Calculated properties

Q: What does HSE06 hybrid DFT give for SrCa2UN4 [Fmm2]?
A: The theoretical bandgap energy is 2.61 eV.

Task: estimate the PBE0 result for K2Cd2Ge2O7 [P-31m].
Answer: formation energy -1.60 eV per atom

Task: estimate the r2SCAN+U result for Ni3Fe2(HPO3)4(SeO3)2·2H2O [P-1].
Answer: site magnetic moment (max.) 3.94 μB, volume magnetization μ0M 0.00 T and E(lowest non-FM order) − E(FM) -8 meV per magnetic atom

Q: What does HSE06 hybrid DFT give for CdGaON [Pmc2_1]?
A: The theoretical bandgap energy is 0.33 eV.

Task: estimate the HSE06, on the structure from r2SCAN+U result for Gd2ZrO5 [C2/c].
Answer: high-frequency dielectric constant 4.07

Q: What does HSE06 hybrid DFT give for MgSnAsP [I2_12_12_1]?
A: The theoretical bandgap energy is 1.72 eV.

Q: What does strained cells' levels (r2SCAN, without spin-orbit coupling) give for Bi3SbTe6 [R-3m]?
A: The CBM deformation potential E_def is 4.1 eV.

Task: estimate the HSE06 hybrid DFT result for ilmenite-type lithium metaarsenate [R-3].
Answer: κ_lat (a axis, 300 K, HSE06 BTE) 30.31 W/(m·K), HSE06-BTE κl ∥ b at 300 K 30.31 W/(m·K), κL,c (300 K, BTE, HSE06) 5.94 W/(m·K), thermal-conductivity-weighted median phonon mean free path at 300 K from HSE06 BTE calculations 56.9 nm, average isotopically pure lattice thermal conductivity at 300 K (BTE, HSE06) 22.31 W/(m·K) and four-phonon scattering fraction for heat-carrying phonons at 300 K (BTE, HSE06) 7.0 %

Task: estimate the r2SCAN meta-GGA result for Nb3Al2N [P4_132].
Answer: formation energy -0.80 eV per atom

Task: estimate the r2SCAN meta-GGA result for TiTaSi [Fmmm].
Answer: formation energy -0.69 eV per atom

Task: estimate the AMSET without the carriers' screening of phonons (r2SCAN's bands fitted to HSE06's, with spin-orbit coupling) result for Cd4BeIn2Te8 [I-4m2] (temperature: 300, bands: hse06, carriers: electrons, doping: 19).
Answer: thermoelectric power from AMSET for 10¹⁹ electrons/cm³ at 300 K -163 uV/K, AMSET-calculated power factor (PF) at 300 K, maximised over electron concentration 6.2 μW/(cm K²), maximum n-type power factor along the best axis at 300 K (AMSET) 6.8 μW/(cm K²), AMSET peak σS² along the most favourable axis divided by σS² along the least favourable axis at equal n-type doping and 300 K 1.4 and zT_max (n-type, 300 K, assumed κ_lat) 0.16

Task: estimate the r2SCAN meta-GGA result for TiCrSi4 [P2].
Answer: theoretical bandgap energy 0.00 eV